Computed values

At the r²SCAN level, the MgB2S4O16(001) surface [C2/c] (outermost layer O, subsurface SO) shows an outer atoms move out from slab middle (O) of 0.02 Å.
According to r²SCAN, the Na3ScF6(10-1) surface [P2_1/c] (outermost layer F, subsurface F) has an outer atoms move out from slab middle (F) of -0.28 Å.
At the r²SCAN level, the LaAuGe(10-10) surface [P6_3mc] (outermost layer Au (out of AuGe), subsurface Ge (out of AuGe) and 2 La) shows an outer atoms move out from slab middle (Au) of -0.40 Å.
At the r²SCAN level, the (100) surface of Mg6In5Sn [Immm] (ending in Mg6In5Sn over Mg6In5Sn) shows an outer atoms move out from slab middle (In) of 0.11 Å, an outer atoms move out from slab middle (Mg) of 0.03 Å and an outer atoms move out from slab middle (Sn) of 0.01 Å.
At the r²SCAN level, the Sr3CaFe4O12(110) surface [Amm2] (outermost layer 4 O, subsurface Sr3CaFe4O4) shows an outer atoms move out from slab middle (O) of -0.22 Å.
At the r²SCAN level, the (103) surface of BaAl2Ge2 [I4/mmm] (ending in Al over Ge) shows an outer atoms move out from slab middle (Al) of -0.14 Å.
At the r²SCAN level, the (111) surface of rock-salt TiC [Fm-3m] (ending in half a plane of Ti over C) shows an outer atoms move out from slab middle (Ti) of -0.26 Å.
According to r²SCAN, the CaNbF7(11-1) surface [P2_1/m] (outermost layer F, subsurface 3 F) has an outer atoms move out from slab middle (F) of 0.18 Å.